DFT results

When tetragonal SrPbTe<sub>2</sub> (space group P4/mmm) (on the lattice of CaPbTe2) is calculated with PET-OMAD-S (machine-learned potential), the second-order elastic constant C<sub>44</sub> is 8.93 GPa and the Hill-averaged Poisson ratio is 0.316. When rhombohedral RbBrF<sub>2</sub> (space group R-3m) is calculated with DFT (PBEsol), the second-order elastic constant C<sub>44</sub> is -0.65 GPa. When tetragonal FeCo<sub>2</sub>Rh (space group I-4m2) is calculated with SevenNet-l3i5 (machine-learned potential), the second-order elastic constant C<sub>44</sub> is 66.28 GPa and the Hill-averaged Poisson ratio is 0.344. When Fe2PtPdNi4 (space group P4/mmm) is calculated with DFT (PBEsol), the second-order elastic constant C<sub>44</sub> is 141.9 GPa, the Hill-averaged Poisson ratio is 0.297, the isotropic aggregate V<sub>P</sub> is 5.672 km s⁻¹, the transverse acoustic velocity v<sub>T</sub> in polycrystalline form is 3.045 km s⁻¹ and the Debye temperature from elastic constants is 443.7 K. When trigonal Li<sub>3</sub>AgLu<sub>4</sub>Se<sub>8</sub> (space group P-3m1) is calculated with PET-OMat-S (machine-learned potential), the second-order elastic constant C<sub>44</sub> is 12.94 GPa, the Hill-averaged Poisson ratio is 0.293, the isotropic aggregate V<sub>P</sub> is 3.353 km s⁻¹, the transverse acoustic velocity v<sub>T</sub> in polycrystalline form is 1.813 km s⁻¹ and the Debye temperature from elastic constants is 212.2 K. When rhombohedral ScTlS<sub>2</sub> (space group R-3m) is calculated with MACE-MPA-0 (machine-learned potential), the second-order elastic constant C<sub>44</sub> is 24.00 GPa, the Hill-averaged Poisson ratio is 0.260, the isotropic aggregate V<sub>P</sub> is 3.858 km s⁻¹, the transverse acoustic velocity v<sub>T</sub> in polycrystalline form is 2.198 km s⁻¹ and the Debye temperature from elastic constants is 253.3 K. When rhombohedral Pb<sub>2</sub>Sn<sub>2</sub>CdS<sub>5</sub> (space group R3m) is calculated with MACE-MPA-0 (machine-learned potential), the second-order elastic constant C<sub>44</sub> is 25.95 GPa, the Hill-averaged Poisson ratio is 0.340, the isotropic aggregate V<sub>P</sub> is 3.489 km s⁻¹, the transverse acoustic velocity v<sub>T</sub> in polycrystalline form is 1.718 km s⁻¹ and the Debye temperature from elastic constants is 196.4 K. We ran PET-OMat-S (machine-learned potential) on hexagonal Hf<sub>3</sub>Zr<sub>3</sub>PtSb<sub>2</sub> (space group P-62m) and found that its second-order elastic constant C<sub>44</sub> is 64.12 GPa, its Hill-averaged Poisson ratio is 0.328, its isotropic aggregate V<sub>P</sub> is 4.123 km s⁻¹, its transverse acoustic velocity v<sub>T</sub> in polycrystalline form is 2.087 km s⁻¹ and its Debye temperature from elastic constants is 249.5 K.